| Formula | Symmetry | Case | Functional | Remark | Electron affinity [eV] |
|---|---|---|---|---|---|
| MoSSe | R3m | sheet, 2 layers | MS1 | doubtful | 3.61 |
| ZrPt2Se5Te | Cm | nanosheet, 1 layer thick | TASK | doubtful | 4.16 |
| Y2AuCuSi2 | P-6m2 | (11-20) surface, 4.2 Å film | HSE12 | doubtful: this k-mesh is coarse for a metal | 3.36 |
| CaAl2O4(010) | P2_1/m | 9.4 Å thin film | DFT (PBEsol) | - | 1.43 |
| Cs2PdH2(001) | Pnnm | 10.8 Å thin film | DFT (LDA) | - | 1.50 |
| Ag2PdO2(110) | C2/m | 11.3 Å thin film | r²SCAN+rVV10 | - | 5.19 |
| MgHN(110) | Ama2 | 8.8 Å thin film | mBEEF | - | 2.29 |
| Li2TlAsI6 | - | (11-20) slab, ~11 Å thick, indexed on the ordered crystal's axes, outermost I replaced by Br | hybrid DFT (HSE06) | doubtful: a label or description may not fit the structure that was computed | 4.15 |
| BaCaAsF | - | (101) slab, ~8 Å thick, indexed on the ordered crystal's axes, outermost Ca replaced by Pb | DFT (PBEsol) | - | 2.81 |
| HfGeO4 | P4/nbm | (100) surface, 12.7 Å film | r²SCAN+D3(BJ)-ATM | - | 3.56 |
| Sr2AlGeP | P21/m | (010) surface, 8.5 Å film | DFT (r2SCAN) | - | 2.43 |
| AlB2PAs2(100) | Imm2 | 5.3 Å thin film | HLE17 | - | 6.27 |
| YI3 | R-3 | nanosheet, 1 layer thick | HSE12s | - | 3.25 |
| BaLaNO | Pca21 | (100) surface, 7.4 Å film | HISS | - | 0.99 |
| SrInAlTe4 | - | (100) film, about 12 Å thick (on the ordered crystal's own axes), with Se for the outermost Te | DFT (r2SCAN) | - | 4.10 |
| Pb3CdS2Se2 | R-3m | (11-20) surface, 10.4 Å film | optB86b-vdW | - | 4.25 |